First-principles data

WMo2 in P-3m1, -1% biaxial strain in the (0001) plane; LDA+SOC; calculated energy gap: 0.00 eV
tantalum nitride (Ta8N5) in Cmmm, #65; PBE; calculated energy gap: 0.00 eV